DFT results

NbRb3Se2Te2 (space group Fmm2) by r²SCAN+rVV10 -> mh* (∥ b) 0.65 m₀, hole effective mass along the c axis 1.1 m₀, a-axis hole mass mh,a 3.2 m₀
Al2Rh4ScTi (space group P4/mmm) by r2SCAN meta-GGA -> electric field gradient (EFG) Vzz at scandium nuclei 0.12 ×10²¹ V/m², asymmetry parameter η of the Sc EFG tensor 0.00, absolute value of the nuclear quadrupole coupling constant of scandium 0.632 MHz, highest NQR transition frequency for Sc 0.136 MHz, electric field gradient (EFG) Vzz at titanium nuclei 0.01 ×10²¹ V/m²